DFT results

transition-state theory on RPBE with r2SCAN+rVV10's prefactor run on one adsorbed Cu atom at an A-type step (square microfacet) of Cu(111) with an alternating Cu–In step edge (remark: the same calculation in r2SCAN+rVV10 missed its lab check on barriers; the adatom is metastable, as it's lower once it enters or rearranges the surface; the added element's arrangement is assumed) finished: step-edge diffusion hop rate per path along the lower side of the step at 25 °C = 1.2e+08 s⁻¹, step-edge diffusion hop rate per path along the lower side of the step at 100 °C = 9.5e+08 s⁻¹, step-edge diffusion hop rate per path along the lower side of the step at 250 °C = 9.8e+09 s⁻¹, step-edge diffusion hop rate per path along the lower side of the step at 400 °C = 3.6e+10 s⁻¹
rev-vdW-DF2 run on single K atom on suspended single-layer 1H-NbS2 with one V_S in the top face, deposited from above, final relaxed position, 47 atoms in the periodic sheet finished: Φ (atom side) = 5.00 eV
harmonic transition-state theory on optB88-vdW//rev-vdW-DF2 run on elementary step MoO(OH)Br2* → MoO2Br2* + H* on Si-terminated MoSi2(10-11) (hexagonal phase) (remark: the same calculation in rev-vdW-DF2 missed its lab check on barriers) finished: log10(kf/s⁻¹) at 200 °C = 6.5, log10(kf/s⁻¹) at 300 °C = 7.7, log10(kf/s⁻¹) at 400 °C = 8.4, log10 of the reverse rate constant in s⁻¹ at 300 °C, per site at unit coverages = 1.3
LAK on r2SCAN geometries run on non-crystalline InGaZnO4 formed by cooling at 270 kelvin per picosecond, Zn atom (bonded to 4 O; 3.81 Å from the defect) at an O vacancy (charge +2; the missing O was bonded to 2 In and 1 Zn; nearest metals Zn at 2.0 Å, In at 2.5 Å, In at 2.6 Å, Zn at 2.8 Å and Zn at 3.0 Å) (remark: such values missed their lab check; a learned potential made the glass; includes a lasting rearrangement of the glass) finished: C_Q(⁶⁷Zn) = 29.9 MHz
r2SCAN ΔSCF run on amorphous Al2O3 MIM capacitor with Mo(110) electrodes, Mo atom (bonded to 14 Mo at 2.71 to 3.17 Å; 4.4 Å into the electrode from the electrode's outer plane) in a stack (remark: atoms' shifts narrowly missed their lab check; one small model of the interface; the stack has a lower, rebuilt form) finished: Mo 3d5/2 core-level binding energy referenced to EF and calibrated against one experimental peak = 228.09 eV, shift in Mo 3d binding energy from its average over the electrode's interior molybdenum atoms = 0.01 eV
rev-vdW-DF2 run on CH3CH2C(C)(O)CHCC adsorbed on the Ru (10-15) facet finished: nearest surface Ru distance from adsorbate C = 2.01 Å, nearest surface Ru distance from adsorbate O = 1.92 Å, length of the longest C-C bond within the adsorbed species = 1.55 Å, d(C–O) in the adsorbate = 1.45 Å
HSE06 on r2SCAN geometries run on amorphous Ga-Zn-O with Ga:Zn = 1:2, Zn atom (neighbours O at 1.90, 1.91, 1.92 and 2.43 Å; nearest metal Ga at 2.96 Å; 4.39 Å from the defect) at an O vacancy (charge +1; the missing O was bonded to 3 Ga; nearest metals Ga at 1.6 Å, Ga at 1.9 Å, Ga at 2.4 Å, Zn at 3.5 Å and Zn at 3.7 Å) (remark: a learned potential made the glass; this form is never the stable one in HSE06) finished: l = 0 component of the spin population in the atom's PAW augmentation sphere = 0.002 electrons, p-projected spin density integrated over the atomic PAW sphere = 0.002 electrons, net spin of d character in the atom's projector augmented-wave sphere = 0.001 electrons
r2SCAN + T-matrix and Boltzmann transport run on MgO, beryllium substitutional on magnesium, neutral charge state, relaxed off-site Be, defect density 1e20 cm^-3 (remark: this method missed its lab check) finished: lattice thermal conductivity suppression (1 − κL/κL,0) at 300 K = 19 %, increase in inverse thermal conductivity at 300 K = 4.3 m K/kW
HSE run on α-quartz SiO2 [P3221, No. 154], gallium–nitrogen complex (Ga_Si–N_O), charge +1, spin 1/2, about C1 symmetry, nucleus: N with 1 O at 1.33 Å, 1 Si at 1.82 Å and 1 Ga at 1.95 Å, part of the defect and with the most spin finished: ¹⁴N principal hyperfine coupling constant (smallest in magnitude) = 2.03 MHz, principal component of A(¹⁴N) with the second-largest magnitude = 4.31 MHz, largest-magnitude principal value of the ¹⁴N hyperfine tensor = 110 MHz, core-polarization contribution to the ¹⁴N isotropic hyperfine coupling constant = -35.5 MHz
r²SCAN run on Si, carbon–hydrogen complex (C_Si–H_i), charge -1, C3v symmetry, atom: the defect's H, with 1 C as neighbours finished: largest principal self-force constant with all other atoms frozen = 17.3 eV/Å², self-force constant along the middle principal axis with the rest of the lattice frozen = 3.49 eV/Å², on-site IFC (softest axis, other atoms fixed) = 3.47 eV/Å², H − D isotopic difference in harmonic zero-point vibrational energy (ZPVE) = 73 meV
r2SCAN+rVV10 run on (001)-oriented LaNiO3/P4mm-KNbO3/LaNiO3 heterostructure with LaO-terminated electrodes under short-circuit boundary conditions, single-domain NbO2-terminated slab, 17 cation layers thick, cubic perovskite LaNiO3 constrained to the slab's in-plane lattice, abrupt contacts (remark: not checked against measurements) finished: out-of-plane strain εzz in the middle of the film (vs. bulk at the same in-plane lattice constants) = -1.0 %, bulk value of the average out-of-plane cation–anion polar shift = 0.14 Å
r2SCAN on r2SCAN+rVV10 geometries run on amorphous LaAlO3, reaction La-O + NH3 → La-NH2 + H-O of one molecule with one La-O bond, at the bond with the lowest transition state found (remark: barely checked against measurements; a learned potential made the glass; probably about 0.2 eV too low, to judge by coupled cluster on molecules; the search is unsure in glasses with a metal; the attacked bond doesn't fully break) finished: Ea (from the molecule's lowest state next to the bond) = 0.44 eV
GGA-PBEsol run on a-HfO2 (6.7 F/nm²), band of the antisymmetric Hf-F stretch of F bonded to two Hf (mixed with the skeletal bend at Hf bonded to five F and O; one mode per cell), cell area 1.2 nm² (remark: not checked against measurements; one small patch, and a learned potential made the glass) finished: out-of-plane IR intensity per cell = 2.5 km/mol
PBEsol ΔSCF on r2SCAN+rVV10 geometries run on amorphous Al2O3 surface with OH at an areal density of 7.2 nm⁻², C atom (bonded to H, 2 C and Ru; one of 5 alike) of intact adsorbed RuCpEt(CO)2, surface coverage 0.90 nm⁻² (remark: its lab check passed, but had no case like this; one small patch, and a learned potential made the glass; the surface is metastable, as it has a lower form) finished: C 1s core ionization energy (relative to the vacuum level of the surface with no adsorbate, calibrated using one experimental peak) = 290.36 eV
r²SCAN run on fcc Ir [Fm-3m], Re on Ir's site (remark: the same calculation in PBEsol missed its lab check) finished: Ω_rel = 0.3 Å^3, slope of the defect formation energy versus biaxial strain in the (111) plane (tensile positive) = -11 meV/%, strain derivative of the defect formation energy under uniaxial tension along [100] = -3 meV/%
GGA-PBEsol run on anatase-phase TiO2 with 1 Ti replaced by Be and 2 O replaced by F in a cell of 8 formula units, most stable ordering identified (P1), optimized at zero stress, undistorted anatase axes labeled so that a ≤ b, single-domain state at 0 K and fixed strain (remark: the same calculation in r2SCAN+rVV10 missed its lab check; the cell is polar, so this may be a frozen ferroelectric's response) finished: ΔD/(ε0 ΔE) along a between E = ±1 MV/cm = 52.5, induced dipole moment per unit volume along a at 1 MV/cm (stiffer bias polarity) = 4.50 μC cm⁻², energy storage density at 1 MV/cm along the a axis, in the stiffer sense = 2.21 J/cm³, change in a-axis polarization from 0 to 1 MV/cm for the field polarity with the larger response = 4.62 μC cm⁻², Wst (1 MV/cm, E ∥ a, softer sense) = 2.28 J/cm³
r²SCAN run on ZnO [P63mc, No. 186], substitutional Li on the Zn site at the (11-20) prismatic stacking fault, R = 1/2[1-101], q = -1 (remark: not checked against measurements) finished: ΔE_seg (site adjacent to the fault plane, nearest position, negative = segregation favored) = -0.039 eV
harmonic transition-state theory on r2SCAN+rVV10//rev-vdW-DF2 run on SiIOCH3* → CH3O* + SiI* on Si-terminated TaSi2(10-12) (remark: the same calculation in rev-vdW-DF2 missed its lab check on barriers) finished: log10 of the reverse rate constant in s⁻¹ at 300 °C, per site at unit coverages = 7.0
r2SCAN+rVV10 run on short-circuited WSi2(110)/ZrO2(001)/WSi2(110) capacitor with a ferroelectric Pca2_1 film, 8 cation planes thick, tetragonal WSi2 strained to fit the film, abrupt single-domain model, polarization counted from cubic fluorite, planes counted from the interface that the polarization points away from (remark: not checked against measurements; the electrode is strained by up to 7.2%) finished: average cation Bader charge in cation layer 1 = 2.59 e, average cation Bader charge in cation layer 2 = 2.68 e, average cation Bader charge in cation layer 3 = 2.68 e, average cation Bader charge in cation layer 4 = 2.68 e, average cation Bader charge in cation layer 5 = 2.68 e, average cation Bader charge in cation layer 6 = 2.68 e
rev-vdW-DF2 run on the reaction Ti(NH3)Cp2* → Ti(NH3)(Cp)* + (Cp)* on N/Ti-terminated TiN(100) (remark: DFT didn't follow the whole path) finished: d(Ti–C) at the transition state for the bond being cleaved = 3.75 Å, abs(ν_imag) at the TS, rigid slab = 119 cm⁻¹, total net Bader charge of the adsorbed species in the TS geometry = -0.08 e, E_ZPE(TS) − E_ZPE(IS) = -0.02 eV
r2SCAN+rVV10 run on Pt2/Pt(111), energetically best arrangement flat on the substrate (remark: the program warned about an electronic state) finished: min. d(Pt–Pt), intracluster = 2.60 Å, shortest distance to a surface Pt atom = 2.54 Å, Bader net charge on the supported cluster (positive = electron-deficient) = -0.08 e, μ_spin(cluster), Hirshfeld = 0.0 Bohr magnetons, cluster/support interaction energy with the isolated cluster kept at its adsorbed geometry (positive for attraction) = 6.99 eV
HSE06 on r2SCAN geometries run on amorphous 1:1:2 indium-gallium-zinc oxide, O atom (neighbours Ga at 1.82 Å (which has 3 O), Zn at 1.99 Å (4 O), Zn at 2.12 Å (4 O), In at 2.28 Å (6 O); 3.05 Å from the defect) at an O vacancy (charge +1; the missing O was bonded to 1 In and 2 Ga; nearest metals Ga at 1.8 Å, In at 2.3 Å, Ga at 3.0 Å, Zn at 3.1 Å and Ga at 3.4 Å) (remark: a learned potential made the glass; it may ionize in a larger cell; this form is never the stable one in HSE06) finished: l = 0 component of the spin population in the atom's PAW augmentation sphere = 0.006 electrons, p-projected spin density integrated over the atomic PAW sphere = 0.031 electrons
transition-state theory on r2SCAN+rVV10 (no better than guessing on published processes) run on bare TiN(100) versus amorphous SiO2 with 4.1 OH per nm², initial uptake of bis(cyclopentadienyl)ruthenium after the inhibitor trimethoxy(propyl)silane (100 Pa; a full layer wherever it stays), precursor at 10 Pa (remark: this method missed its lab check on sticking probabilities; first steps on ideal surfaces, not a film's selectivity; one patch of a glass that a learned potential made; the limits are for a further step that takes 1 s or no time; the slab has a lower form; this approach missed its lab check on selectivity; uptake on TiN(100) may be too high) finished: lower limit of the base-10 logarithm of the rate of uptake on TiN(100) relative to that on SiO2 at 150 °C = -5.5, lower limit of the base-10 logarithm of the rate of uptake on TiN(100) relative to that on SiO2 at 250 °C = 4.5, lower limit of the base-10 logarithm of the rate of uptake on TiN(100) relative to that on SiO2 at 350 °C = 3.1, upper limit of lg(R_TiN(100)/R_SiO2) at T = 150 °C = -3.2, upper limit of lg(R_TiN(100)/R_SiO2) at T = 250 °C = 9.3, upper limit of lg(R_TiN(100)/R_SiO2) at T = 350 °C = 7.2
r²SCAN run on amorphous Ga-Zn-O with Ga:Zn = 1:5, O atom (bonded to 1 Ga and 3 Zn at 1.91 to 2.08 Å), quenched, defect-free, sample ID 1 (remark: such values missed their lab check; a learned potential made the glass) finished: electric quadrupole coupling constant C_Q of the O-17 nucleus = 2.07 MHz, η (EFG) = 0.78